Computed values

Task: estimate the r2SCAN+rVV10 result for a surface Si atom (bonded to H and 2 Si, and to C of the adsorbate; 0.1 Å above the adsorbate-free surface's top heavy atom; one of 2 alike) beside reacted 3-hexyne (inserted into a surface Si-Si bond) on H-terminated Si(100)-(2×1) (one H per dimer atom) (coverage 0.85 × 10¹⁴ cm⁻²) (remark: other products may be lower).
Answer: bonded Si–H distance 1.50 angstrom, Si-Si bond length (min) 2.35 angstrom, longest Si–Si bond length 2.36 angstrom and Si–C bond length to the adsorbate 1.89 angstrom

Q: What does r2SCAN+rVV10 give for a surface Si atom (bonded to H and 3 O; 3.5 Å below the adsorbate-free surface's top heavy atom) beside reacted BH3 (split into BH2 (on O) and H (on Si)) on amorphous SiO2 surface at a coverage of 4.1 OH per nm² (coverage 0.69 × 10¹⁴ cm⁻²) (remark: one small patch, and a learned potential made the glass; the surface is metastable, as it has a lower form; other products may be lower)?
A: The bonded Si–H distance is 1.48 angstrom, the shortest Si-O bond distance is 1.61 angstrom and the length of the longest silicon–oxygen bond is 1.62 angstrom.